Simulation summary

crystal & case & theory & result \\
\hline
post-reaction complex of the ligand exchange SiHCl$_{2}$CH$_{3}$ + Al(CH$_{3}$)$_{3}$ → SiCl$_{2}$(CH$_{3}$)$_{2}$ + AlH(CH$_{3}$)$_{2}$ in the gas phase & spin singlet & ωB97X-D3(BJ) & entropy at 298 K and 1 bar relative to the separated reactants -167.0 J/(mol K); Cl-Al distance (additional bond between the two reactants) 2.56 Å; Cl-Al Mayer bond order (additional bond between the two reactants) 0.31; total Hirshfeld charge on the first reactant's atoms 0.06 e \\
the reactant complex of the gas-phase protolysis WCl5 + H2O2 → W(OOH)Cl4 + HCl & doublet & ωB97X-D3(BJ) & entropy at 298 K and 1 bar relative to the separated reactants -155.8 J/(mol K); total Hirshfeld charge on the first reactant's atoms -0.15 e; net spin population on the first reactant's atoms 0.98 \\